DFT results

Within rev-vdW-DF2, a CH3CHCHC surface species on C54-TiSi2(131) with Si and Ti in the outermost layer (axis lengths a < b < c) is found to have a shortest bond from adsorbate C to surface Si of 1.89 Å, a shortest bond from adsorbate C to surface Ti of 2.23 Å, a shortest bond from adsorbate H to surface Ti of 2.06 Å, a longest C-C bond length within the adsorbate of 1.51 Å and a longest C-H bond length within the adsorbate of 1.14 Å.
Within LAK ΔSCF on r2SCAN geometries, a Zn atom (with a share of the trapped electrons; neighbours O at 1.94, 1.97 and 2.35 Å; nearest metal Ga at 2.39 Å; 3.24 Å from the defect) at an O vacancy holding one H (charge -1; as H on metal; the missing O was bonded to 1 In and 3 Zn; nearest metals Zn at 2.0 Å, Zn at 2.2 Å, In at 2.2 Å, Zn at 2.4 Å and Zn at 3.2 Å) in amorphous In-Ga-Zn oxide (In:Ga:Zn = 2:1:3) (remark: not checked against measurements; a learned potential made the glass; it may ionize in a larger cell; metals trap two of the electrons, and in HSE06 such forms are almost never as stable as charge +1; without the cell's charged background, about 0.2 eV higher per unit of positive charge) is found to have a core-level Zn 2p binding-energy shift (relative to its element's mean in the defect-free film) of -0.17 eV.
nickel at the Σ9 (114)[1-10] symmetric tilt grain boundary in fcc rhodium (most stable site, solute coverage of 1 atom per 1.23 nm²) was studied in r²SCAN, where its shortest Ni-Rh distance from the solute equals 2.52 Å, its Bader charge of the Ni solute equals 0.23 e, its Hirshfeld magnetic moment of the Ni solute equals 0.68 μB and its Voronoi volume of the Ni solute equals 13.2 Å³.
Within r²SCAN, argon trapped by the nickel vacancy in Ni3Si (Pm-3m) (Ar coordinated by 11 Ni and 1 Si, one Si displaced from its lattice site onto the Ni sublattice) is found to have a shortest Ar-Ni distance of 2.40 Å, a shortest Ar-Si distance of 2.77 Å and a distance of Ar from the nearest ideal Si site (a vacated one) of 0.27 Å.
Be_Si-Be_Si in 4H-SiC (minimum-energy configuration at every charge state) was studied in DD-r2SCAN (remark: not checked against measurements), where its relaxation volume (charge 0) equals -0.2 Å³, its slope of the formation energy with tensile biaxial strain in the (001) plane (charge 0) equals 88 meV/%, its slope of the formation energy with tensile strain under uniaxial stress along [100] (charge 0, minimum over orientations) equals -2 meV/% and its slope of the formation energy with tensile strain under uniaxial stress along [100] (charge 0, maximum over orientations) equals 63 meV/%.
La_Hf-Zr_Hf in o-HfO2 (Pca21) (charge 0, spin 1/2, about C1 symmetry, nucleus: O with 3 Hf at 2.11 to 2.24 Å and 1 La at 2.43 Å, 4.66 Å from the atom with the most spin) was studied in DD-PBE0 on HSE06 geometries (remark: a lower, rearranged state exists; the electron may be partly the host's own), where its isotropic ¹⁷O hyperfine coupling a equals -3.61 MHz, its axial ¹⁷O hyperfine coupling b (A∥ = a + 2b) equals -3.11 MHz, its quadrupole coupling eQVzz/h of ¹⁷O equals -1.58 MHz and its net spin on the atom (in its Voronoi cell) equals 0.018 electrons.
Within rev-vdW-DF2, SiH2CH3 on Si-terminated CoSi2(111) with 0.7 iPr-DAD nm⁻² preadsorbed (1.49 nm² cell, iPr-dad: 1,4-diisopropyl-1,4-diazabutadiene) (remark: this method missed its lab check on clean surfaces; the clean surface's cell may differ in width) is found to have a change in adsorption energy from the clean surface (positive if weaker) of -0.07 eV.
Within TASK on r2SCAN geometries, Cd-doped GaAlAs2 (P-4m2, 1.4×10²¹ cm⁻³, 12.5% of Al sites substituted) (chemically ordered alloy, periodic neutral impurities, r2SCAN lattice of the undoped host, spin-orbit coupling neglected) (remark: not checked against measurements) is found to have a Fermi level below the valence band edge (undoped host with as many holes in rigid bands) of 0.296 eV and a density of states at the Fermi level (undoped host with as many holes in rigid bands) of 7.4e+21 per eV per cm³.
Within LAK on r2SCAN geometries, an O atom (neighbours Ga at 1.88 Å (which has 4 O), Zn at 1.93 Å (4 O), Zn at 2.09 Å (4 O), Zn at 2.10 Å (4 O); 1.54 Å from the defect) at an O vacancy (charge +2; the missing O was bonded to 1 Ga and 3 Zn; nearest metals Zn at 1.8 Å, Zn at 2.1 Å, Zn at 2.3 Å, Ga at 2.5 Å and Zn at 3.2 Å) in non-crystalline Ga-Zn oxide of metal composition Ga:Zn = 1:5 (remark: such values missed their lab check; a learned potential made the glass) is found to have a quadrupole coupling C_Q of ¹⁷O of -2.99 MHz and a field-gradient asymmetry η of 0.34.
Sb diffusing interstitially in BN (F-43m) (path: the lowest for long-range travel, charge +3) was studied in r²SCAN (remark: depends on the cell's size; not checked against measurements), where its migration barrier equals 6.22 eV.
An In atom (bonded to 5 O; to 6 O without the defect; 2.66 Å from the defect) at interstitial H (charge +1; as a hydroxyl; nearest metals In at 2.7 Å, In at 2.7 Å, In at 2.9 Å, Zn at 3.1 Å and In at 3.1 Å) in amorphous In-Ga-Zn oxide (In:Ga:Zn = 10:1:1) was studied in HSE06 on r2SCAN geometries (remark: such values missed their lab check, which had only other elements; a learned potential made the glass), where its quadrupole coupling C_Q of ¹¹⁵In equals 249 MHz.
Within r2SCAN+rVV10//rev-vdW-DF2, C2H5 on the (100) surface of iridium (remark: the same calculation in rev-vdW-DF2 missed its lab check) is found to have a formation energy (against CH4(g) and H2(g)) of 0.60 eV.